First-principles data

the reaction MoOCl4* → MoOCl3* + Cl* on Mo(110) precovered with 14.3 Zn per nm², 1.12 nm² cell | rev-vdW-DF2 (remark: DFT didn't follow the whole path) | Mo-Cl distance in the transition state (breaking bond): 2.94 Å | magnitude of the transition state's imaginary frequency (rigid slab): 94 cm-1 | net Bader charge on the adsorbate in the transition state: -1.25 e | zero-point correction to the forward barrier: -0.02 eV